First-principles data

In3AlS6 (R3); DFT (LDA); lowest optical phonon at the zone centre (negative if imaginary) 69.19 cm⁻¹
InCdBiBr2Cl4 (C2); r2SCAN+SOC; hole mass (harmonic mean over directions) 0.801 m_e; energy of mixing from InCdBiCl6 and InCdBiBr6 in the P312 structure -0.492 meV/atom
ilmenite-type ZnGeO3 (R-3); DFT-r2SCAN; lowest optical phonon at the zone centre (negative if imaginary) 132.4 cm⁻¹; mean lattice thermal conductivity at 300 K 9.983 W/(m K); lattice thermal conductivity across the c axis at 300 K 11.27 W/(m K); lattice thermal conductivity along the c axis at 300 K 7.419 W/(m K); mean lattice thermal conductivity at 300 K with a single isotope of each element 10.17 W/(m K)
BeMgZn2Te4 (P-42m); MACE-MPA-0 (machine-learned potential); formation energy -0.54 eV per atom
TiSiC2 (P6_3mc); DFT-PBEsol; elastic Debye temperature 678.9 K
AgIn3As2Te2 (P-4m2); TASK; hole mass (harmonic mean over directions) 0.125 m_e
Sn2SiS2Se4 (P3m1), at 3 GPa; HSE06+D3; calculated smallest direct gap 1.459 eV
NbNiSn (F-43m), P = 1.5 GPa; OFR2; volume 17.3 Å³ per atom
ZnCd3SeS2Te (Cm); DFT-r2SCAN; calculated band gap 0.58 eV
A15 Ta3Au (Pm-3n), uniaxial strain ε = +0.5% along [001]; SCAN+rVV10; calculated band gap 0.00 eV; vs measured: unstrained Ta3Au (A15, Pm-3n): band gap = 0 eV (a metal, no gap)
LiBSiS4 (I-4); DFT-HSE06; calculated band gap 4.06 eV
Al2PSb (Pmc21); LDA (VWN); calculated smallest direct gap 0.777 eV